Relaxed structures from a DFT study of a Si dangling bond (backed by one Ge, one O and one Si) near the interface of HfO2/SiO2 on Si0.5Ge0.5(001) strained to Si

They can include metastable forms and reference structures, such as a clean host or a free molecule. Learned potentials proposed many of the starting structures, and made any amorphous part.

A reaction's end (FGe40H4Hf33O130Si82, net moment 1 μB), relaxed in HSE06:
290
Lattice="10.8885 0 0 0 10.8885 0 1.0953 -0.3708 38.3968" pbc="T T T"
O 2.819 2.704 0.044
O 8.281 8.084 0.102
Si 4.006 3.812 0.176
Si 9.432 9.225 0.181
Si 3.979 9.372 0.235
Si 1.565 1.696 0.271
Si 1.908 6.995 0.297
Si 7.459 1.772 0.437
Si 7.179 6.926 0.366
Si 9.08 3.58 0.463
Si 2.782 0.04 1.499
Si 0.166 8.072 1.49
Ge 5.553 8.17 1.546
Si 8.441 0.006 1.585
Si 5.615 2.702 1.554
Si 3.01 5.444 1.602
Ge 10.929 2.752 1.682
Si 8.272 5.371 1.703
Si 4.22 1.328 2.908
Ge 1.507 9.48 2.919
Ge 6.971 9.566 2.946
Ge 1.515 4.155 2.987
Si 9.723 6.743 2.965
Ge 9.718 1.28 3.122
Ge 6.892 4.044 3.08
Ge 4.285 6.791 3.066
Si 2.884 2.7 4.303
Si 8.343 8.134 4.302
Si 5.547 -0.013 4.353
Si 8.329 2.699 4.43
Si 0.139 5.448 4.425
Si 2.895 8.19 4.378
Ge 5.608 5.435 4.525
Ge 0.219 10.807 4.477
Ge 6.946 1.322 5.768
Ge 1.586 1.379 5.818
Ge 4.15 4.044 5.811
Si 9.691 4.061 5.804
Ge 1.538 6.811 5.772
Ge 7.037 6.842 5.841
Si 4.244 9.521 5.791
Ge 9.633 9.465 5.803
Si 2.928 -0.008 7.204
Si 8.322 -0.004 7.183
Ge 5.588 2.703 7.194
Si 11.03 2.704 7.197
Si 8.372 5.421 7.209
Si 2.873 5.47 7.204
Ge 11.042 8.132 7.223
Si 5.588 8.169 7.202
Si 9.67 1.338 8.573
Ge 4.242 1.355 8.647
Ge 1.527 4.087 8.582
Ge 6.971 4.086 8.607
Si 4.247 6.789 8.587
Ge 1.54 9.535 8.608
Ge 6.994 9.517 8.595
Ge 9.673 6.778 8.662
Ge 5.657 0.005 10.047
Si 10.979 -0.035 9.966
Si 8.323 2.678 9.974
Si 2.924 2.793 10.001
Si 5.573 5.434 9.995
Si 2.926 8.155 9.976
Si 8.336 8.18 10.04
Ge 11.063 5.417 10.071
Ge 1.524 1.353 11.237
Ge 9.601 4.049 11.415
Si 4.279 4.104 11.449
Ge 1.575 6.842 11.431
Ge 6.948 6.791 11.391
Ge 4.278 9.497 11.416
Si 9.666 9.528 11.445
Ge 7.018 1.376 11.505
Si 2.907 0.076 12.645
Ge 11.028 2.622 12.708
Si 2.966 5.505 12.822
Si 8.283 5.457 12.816
Si 11.039 8.18 12.802
Si 8.324 -0.065 12.915
Si 5.603 2.738 12.876
Ge 5.652 8.158 12.913
Ge 1.538 4.066 14.005
Ge 1.601 9.6 14.039
Si 4.226 1.305 14.15
Si 9.675 6.814 14.155
Ge 9.728 1.273 14.261
Ge 6.946 4.116 14.309
Ge 4.194 6.87 14.386
Ge 7.019 9.509 14.473
Si 10.881 5.215 15.332
Si 2.628 2.509 15.367
Si 0.538 0.189 15.518
Si 8.685 2.975 15.486
Si 3.258 8.789 15.526
Si 5.044 10.433 15.503
Si 5.838 5.768 15.659
Si 8.254 7.826 15.769
O 1.554 1.402 15.906
O 9.797 4.106 15.923
O 7.052 6.773 16.073
H 0.738 5.861 16.432
O 3.084 3.303 16.709
O 8.156 2.224 16.83
H 5.285 0.024 16.894
O 11.215 10.281 16.933
O 2.505 8.697 17.006
O 5.135 5.417 17.078
O 8.954 8.061 17.243
Si 1.306 9.381 17.881
Si 7.883 2.737 18.338
Si 2.612 3.374 18.257
O 6.5 3.57 18.259
O 10.068 5.917 18.325
O 1.097 3.987 18.373
Si 5.329 4.655 18.477
Si 9.82 7.505 18.51
O 11.254 8.247 18.539
O 9.26 3.481 18.799
O 2.687 1.891 18.866
O 3.84 4.197 18.952
Si 10.538 4.496 18.966
O 1.986 10.26 19.052
O 7.494 1.511 19.285
O 5.944 5.589 19.645
Si 2.094 0.777 19.855
O 9.047 7.769 19.939
O 0.597 1.299 20.222
O 6.705 10.096 20.303
O 10.759 4.728 20.536
Si 7.569 0.567 20.578
O 9.163 0.286 20.772
O 2.968 0.631 21.195
Si 6.417 5.213 21.15
Si 10.423 1.061 21.388
O 7.861 4.56 21.409
Si 9.24 8.015 21.537
Hf 6.038 8.825 21.634
O 5.319 4.186 21.789
O 6.419 6.688 21.841
O 10.408 8.968 21.918
O 7.11 1.239 21.962
O 3.296 5.795 22.007
O 10.068 2.444 22.23
Hf 9.754 4.495 22.155
O 4.192 8.265 22.203
O 9.356 6.603 22.384
O 7.9 8.589 22.362
O 2.887 3.189 22.514
Si 3.926 4.405 22.541
O 1.6 7.736 22.482
O 11.074 0.309 22.666
Si 3.061 7.226 22.703
O 5.454 10.295 22.905
Hf 3.174 1.074 23.111
O 11.317 4.841 23.477
Hf 0.737 9.268 23.451
O 2.632 9.994 23.608
Hf 7.626 6.675 23.658
Hf 6.619 0.889 23.852
O 4.931 1.978 23.898
O 1.622 1.855 24.055
O 3.881 4.639 24.192
O 6.514 5.053 24.16
Hf 10.476 1.583 24.285
O 8.445 2.025 24.331
O 8.897 4.906 24.274
O 3.397 7.253 24.374
O 5.926 7.652 24.371
Hf 1.879 3.868 24.512
Hf 4.486 9.235 24.455
O 11.503 7.867 24.987
O 10.679 -0.239 25.057
Hf 10.469 6.069 25.065
O 8.775 7.477 25.114
O 6.266 10.198 25.218
Hf 7.539 3.649 25.346
Hf 5.087 5.962 25.325
O 3.755 0.371 25.387
O 11.047 3.108 25.591
O 1.423 5.526 25.783
O 6.615 1.721 25.852
Hf 4.577 2.235 26.029
O 2.754 3.048 26.23
O 5.625 4.049 26.265
Hf 2.2 7.36 26.339
O 3.752 8.818 26.351
O 6.743 6.313 26.664
O 3.804 6.075 26.843
O 9.837 6.041 26.942
O 8.66 9.801 26.852
Hf 6.883 -0.201 27.074
Hf 8.356 7.614 27.117
Hf 10.578 10.476 27.113
O 1.505 0.817 27.181
O 8.025 3.801 27.24
O 1.326 9.165 27.196
Hf 3.066 10.514 27.236
O 9.97 1.502 27.361
Hf 0.988 2.757 27.504
O 4.727 0.952 27.669
O 6.545 8.872 27.879
Hf 6.557 4.969 28.237
O 1.991 6.951 28.387
O 10.018 7.964 28.369
O 7.302 1.186 28.501
O 10.426 3.961 28.533
Hf 8.915 2.545 28.697
O 2.282 3.853 28.66
O 4.95 3.747 28.818
Hf 3.431 5.528 28.829
O 8.077 6.205 28.88
Hf 10.012 5.901 29.099
O 5.27 6.468 29.188
O 2.838 9.739 29.198
O 10.669 10.373 29.181
Hf 0.877 8.552 29.303
Hf 5.639 1.926 29.527
O 0.965 1.925 29.657
O 7.34 3.499 29.74
Hf 5.846 8.405 29.717
O 5.451 10.542 29.965
O 3.764 1.56 30.212
O 11.155 6.971 30.446
Hf 2.39 3.03 30.54
O 9.313 1.907 30.585
O 7.499 8.296 30.628
O 2.93 5.2 30.716
Hf 3.647 10.441 30.839
Hf 10.932 0.535 30.894
O 9.587 4.696 31.1
O 0.946 9.415 31.193
O 4.537 8.57 31.284
O 5.906 2.482 31.572
Hf 7.982 3.248 31.729
O 1.941 0.964 31.898
O 1.123 3.754 31.99
Si 7.833 8.42 32.206
Si 10.642 4.549 32.307
O 3.592 3.47 32.358
O 7.069 4.882 32.436
O 9.288 7.87 32.481
Hf 11.284 7.924 32.493
O 9.956 0.134 32.605
O 7.566 9.952 32.617
O 2.471 7.301 32.736
Si 4.861 2.613 32.824
Hf 2.603 5.295 32.783
O 11.307 5.866 32.948
O 3.105 9.877 32.908
O 7.878 1.714 32.955
O 6.635 7.545 32.95
Si 8.479 0.254 33.244
O 4.237 1.141 33.153
Si 2.724 0.509 33.275
Hf 4.27 8.121 33.279
O 9.833 3.616 33.404
O 4.773 6.05 33.352
Si 6.426 5.957 33.412
O 5.441 3.292 34.188
O 11.212 8.702 34.327
O 1.917 0.793 34.608
F 5.121 9.202 34.635
O 2.415 5.13 34.765
O 7.194 5.857 34.842
O 8.327 0.071 34.864
Si 10.007 3.437 35.062
O 11.522 2.878 35.441
O 3.325 7.501 35.357
O 8.811 2.509 35.58
O 9.641 4.912 35.602
O 9.219 7.474 35.602
O 3.502 2.499 35.674
Si 5.127 2.759 35.707
Si 10.723 8.107 35.726
O 6.231 1.558 35.84
Si 1.966 1.932 35.764
Si 8.485 6.048 35.807
Si 7.839 1.231 35.869
Si 2.289 6.272 35.858
O 11.711 6.872 36.093
H 3.748 7.975 36.085
O 5.433 3.751 36.974
O 10.835 9.157 36.99
O 1.88 1.206 37.213
O 2.725 5.764 37.331
O 7.88 5.933 37.31
O 8.165 0.772 37.374
H 10.638 3.633 37.527
O 3.946 7.877 38.141

A reaction's end (FGe40H4Hf33O130Si82, net moment 1 μB), relaxed in HSE06:
290
Lattice="10.8885 0 0 0 10.8885 0 1.0953 -0.3708 38.3968" pbc="T T T"
O 2.822 2.7 0.041
O 8.287 8.089 0.109
Si 4.006 3.812 0.173
Si 9.432 9.234 0.188
Si 1.566 1.695 0.264
Si 1.894 6.981 0.312
Si 3.953 9.342 0.284
Si 7.466 1.779 0.443
Si 7.198 6.919 0.368
Si 9.088 3.583 0.466
Si 2.782 0.048 1.507
Si 0.161 8.073 1.498
Ge 5.567 8.158 1.545
Si 8.44 0.009 1.593
Si 5.618 2.706 1.553
Si 3.007 5.434 1.608
Ge 10.935 2.749 1.681
Si 8.283 5.37 1.713
Si 4.225 1.333 2.914
Ge 1.512 9.478 2.923
Ge 1.518 4.147 2.994
Si 9.726 6.745 2.975
Ge 6.973 9.562 2.951
Ge 9.724 1.28 3.125
Ge 6.896 4.045 3.082
Ge 4.289 6.791 3.062
Si 2.889 2.699 4.311
Si 8.346 8.135 4.309
Si 5.55 -0.014 4.356
Si 8.334 2.7 4.431
Si 0.143 5.446 4.43
Si 2.9 8.187 4.381
Ge 5.612 5.44 4.524
Ge 0.227 10.807 4.479
Ge 6.952 1.321 5.768
Ge 1.591 1.378 5.824
Ge 4.157 4.047 5.813
Si 9.694 4.061 5.808
Ge 1.544 6.809 5.775
Ge 7.04 6.843 5.846
Si 4.247 9.52 5.794
Ge 9.64 9.466 5.805
Si 2.932 -0.009 7.208
Si 8.329 -0.004 7.184
Ge 5.594 2.704 7.194
Si 11.034 2.704 7.2
Si 8.376 5.42 7.212
Si 2.879 5.47 7.207
Ge 11.047 8.132 7.224
Si 5.592 8.17 7.205
Si 9.674 1.339 8.575
Ge 4.247 1.356 8.648
Ge 1.531 4.087 8.584
Ge 6.975 4.086 8.609
Si 4.251 6.79 8.59
Ge 1.544 9.534 8.61
Ge 7 9.518 8.596
Ge 9.677 6.778 8.663
Ge 5.663 0.006 10.047
Si 10.983 -0.035 9.968
Si 8.327 2.678 9.976
Si 2.929 2.793 10.001
Si 5.578 5.434 9.996
Si 2.93 8.155 9.979
Si 8.341 8.181 10.041
Ge 11.067 5.418 10.071
Ge 1.529 1.353 11.237
Ge 9.606 4.05 11.415
Ge 1.579 6.842 11.432
Ge 6.952 6.792 11.391
Ge 4.283 9.498 11.416
Si 9.67 9.529 11.446
Ge 7.023 1.377 11.507
Si 4.283 4.104 11.45
Si 2.912 0.077 12.645
Ge 11.032 2.623 12.707
Si 2.97 5.506 12.822
Si 8.287 5.458 12.815
Si 11.043 8.181 12.803
Si 8.328 -0.064 12.916
Si 5.608 2.739 12.877
Ge 5.657 8.159 12.913
Ge 1.541 4.067 14.005
Ge 1.605 9.602 14.039
Si 4.231 1.306 14.151
Si 9.678 6.815 14.155
Ge 9.732 1.275 14.261
Ge 6.95 4.118 14.309
Ge 4.199 6.871 14.385
Ge 7.023 9.51 14.473
Si 10.885 5.218 15.332
Si 2.631 2.51 15.367
Si 0.542 0.191 15.518
Si 8.69 2.977 15.485
Si 3.262 8.791 15.526
Si 5.048 10.434 15.503
Si 5.843 5.769 15.659
Si 8.258 7.827 15.768
O 1.558 1.404 15.905
O 9.801 4.108 15.923
O 7.057 6.774 16.073
H 0.745 5.865 16.43
O 3.087 3.307 16.707
O 8.16 2.226 16.828
H 5.29 0.025 16.894
O 11.219 10.281 16.931
O 2.51 8.699 17.006
O 5.137 5.417 17.076
O 8.958 8.065 17.24
Si 1.311 9.382 17.88
Si 7.887 2.738 18.336
Si 2.615 3.377 18.255
O 6.504 3.572 18.257
O 10.068 5.919 18.321
O 1.1 3.991 18.371
Si 5.332 4.657 18.477
Si 9.824 7.507 18.508
O 11.26 8.247 18.536
O 9.263 3.482 18.797
O 2.689 1.893 18.86
O 3.843 4.198 18.95
Si 10.54 4.499 18.964
O 1.989 10.262 19.051
O 7.496 1.511 19.28
O 5.947 5.593 19.642
Si 2.096 0.78 19.852
O 9.051 7.775 19.936
O 0.599 1.303 20.217
O 6.708 10.098 20.3
O 10.761 4.733 20.533
Si 7.572 0.569 20.574
O 9.167 0.29 20.769
Si 6.42 5.218 21.148
O 2.971 0.636 21.192
Si 10.426 1.067 21.384
O 7.864 4.564 21.405
Si 9.242 8.021 21.534
Hf 6.039 8.83 21.634
O 5.321 4.191 21.785
O 6.422 6.694 21.837
O 10.41 8.974 21.917
O 7.112 1.244 21.956
O 3.299 5.802 22.006
O 10.072 2.45 22.225
Hf 9.756 4.501 22.152
O 4.192 8.271 22.198
O 9.357 6.608 22.378
O 7.903 8.595 22.359
O 2.889 3.196 22.51
Si 3.929 4.411 22.538
O 1.601 7.74 22.483
O 11.079 0.315 22.662
Si 3.063 7.233 22.703
O 5.453 10.303 22.901
Hf 3.177 1.08 23.108
O 11.32 4.848 23.474
Hf 0.739 9.275 23.45
O 2.634 10 23.606
Hf 7.628 6.682 23.654
Hf 6.62 0.897 23.846
O 4.933 1.986 23.892
O 1.626 1.862 24.053
O 3.884 4.645 24.19
O 6.515 5.059 24.154
Hf 10.48 1.59 24.281
O 8.449 2.032 24.326
O 8.9 4.914 24.27
O 3.4 7.261 24.373
O 5.928 7.661 24.365
Hf 1.882 3.875 24.509
Hf 4.487 9.245 24.456
O 11.508 7.875 24.988
O 10.685 -0.231 25.054
Hf 10.475 6.077 25.06
O 8.783 7.488 25.104
O 6.27 10.207 25.212
Hf 7.543 3.658 25.342
Hf 5.088 5.97 25.32
O 3.758 0.378 25.382
O 11.05 3.117 25.587
O 6.617 1.729 25.845
O 1.427 5.534 25.781
Hf 4.578 2.245 26.022
O 2.757 3.058 26.227
O 5.63 4.057 26.261
Hf 2.204 7.368 26.343
O 3.758 8.827 26.354
O 6.75 6.319 26.65
O 3.808 6.082 26.843
O 8.669 9.816 26.839
O 9.841 6.05 26.936
Hf 6.892 -0.187 27.064
Hf 8.362 7.625 27.104
Hf 10.586 10.486 27.111
O 1.508 0.828 27.173
O 8.032 3.808 27.235
O 1.329 9.172 27.196
Hf 3.067 10.524 27.237
O 9.976 1.513 27.36
Hf 0.99 2.767 27.501
O 4.728 0.967 27.662
O 6.568 8.874 27.858
Hf 6.56 4.975 28.224
O 1.997 6.962 28.394
O 10.018 7.974 28.364
O 7.31 1.201 28.487
O 10.43 3.971 28.528
Hf 8.922 2.553 28.699
O 2.284 3.861 28.661
O 4.951 3.76 28.806
Hf 3.436 5.535 28.834
O 8.072 6.222 28.871
Hf 10.006 5.908 29.094
O 5.279 6.471 29.175
O 2.816 9.773 29.203
O 10.67 10.381 29.178
Hf 0.87 8.557 29.31
Hf 5.645 1.942 29.512
O 0.963 1.929 29.658
O 7.339 3.504 29.734
Hf 5.871 8.401 29.69
O 5.476 10.556 29.934
O 3.773 1.575 30.204
O 11.137 6.971 30.447
Hf 2.389 3.03 30.536
O 9.309 1.908 30.586
O 2.938 5.203 30.723
O 7.492 8.28 30.66
Hf 3.679 10.454 30.823
Hf 10.932 0.531 30.898
O 9.573 4.689 31.088
O 4.531 8.569 31.203
O 0.902 9.406 31.204
O 5.896 2.505 31.564
Hf 7.971 3.243 31.727
O 1.947 0.948 31.896
O 1.11 3.756 31.981
Si 7.804 8.403 32.241
Si 10.622 4.541 32.298
O 3.567 3.456 32.372
O 7.092 4.888 32.448
O 9.246 7.833 32.533
Hf 11.25 7.919 32.507
O 9.93 0.124 32.594
O 7.536 9.935 32.654
Si 4.853 2.615 32.821
Hf 2.568 5.28 32.789
O 2.401 7.291 32.778
O 7.853 1.702 32.949
O 3.151 9.862 32.876
O 11.274 5.852 32.955
O 6.582 7.543 32.986
O 4.25 1.134 33.145
Si 8.461 0.247 33.247
Hf 4.266 8.02 33.161
Si 2.744 0.481 33.263
O 9.825 3.595 33.392
Si 6.424 5.93 33.443
O 4.779 5.975 33.39
O 5.445 3.286 34.184
O 11.183 8.743 34.324
O 1.944 0.761 34.603
O 2.418 5.144 34.774
O 8.326 0.074 34.87
O 7.227 5.851 34.854
Si 10.017 3.425 35.05
O 3.412 7.504 35.346
O 11.529 2.85 35.42
O 8.811 2.515 35.579
O 9.681 4.907 35.593
O 9.249 7.467 35.626
O 3.506 2.489 35.668
Si 5.129 2.758 35.703
Si 10.739 8.137 35.73
O 6.235 1.56 35.844
Si 1.975 1.91 35.751
Si 8.522 6.037 35.813
Si 7.843 1.236 35.875
Si 2.336 6.304 35.852
O 11.77 6.937 36.089
H 3.815 7.995 36.072
O 5.43 3.753 36.971
O 10.832 9.181 37.002
O 1.886 1.195 37.206
O 2.741 5.775 37.328
O 7.917 5.908 37.316
F 5.647 9.538 37.311
O 8.179 0.782 37.379
H 10.645 3.633 37.528
O 3.94 7.867 38.186
